Calculated properties

formula  system  theory  remark  ¹⁷O NMR quadrupolar coupling parameter C_Q [MHz]  quadrupolar asymmetry
InGaZnO4 in the amorphous state  O atom (bonded to 1 In, 1 Ga and 1 Zn; 2.69 Å from the defect) at interstitial H (charge +1; as a hydroxyl; nearest metals Ga at 2.6 Å, In at 2.6 Å, Zn at 2.6 Å, Zn at 2.9 Å and Ga at 3.2 Å)  r²SCAN  such values missed their lab check; a learned potential made the glass; includes a lasting rearrangement of the glass; the sign means little, as η is near 1  4.52  0.92